Calculated properties

Within PBE, Ca4Nb2O9 in P-3m1 is found to have a formation energy from the elements of -2.86 eV/atom. Within r²SCAN+rVV10, Pb2SnZr3O9 in P-3m1 is found to have a formation energy from the elements of -2.65 eV/atom. VMnB8 in P2/m was studied in PET-OMat-S (machine-learned potential), where its formation energy from the elements equals -0.28 eV/atom. Within r2SCAN, NiPd in P-6m2 is found to have a formation energy from the elements of 0.10 eV/atom. Cd3Al in P-6m2 was studied in PET-OMat-S (machine-learned potential), where its formation energy from the elements equals 0.07 eV/atom. Measurements on CuZn (Pm-3m) find a formation enthalpy of -23.45 kJ/mol (β′, 298 K). Within SevenNet-l3i5 (machine-learned potential), beta-brass (CuZn) in Pm-3m is found to have a formation energy from the elements of -0.09 eV/atom. Ca3ZrSn2O9 in Cmmm was studied in r2SCAN, where its formation energy from the elements equals -2.74 eV/atom. Within r2SCAN, Ca2ZrSnO6 in I4/m is found to have a formation energy from the elements of -2.99 eV/atom.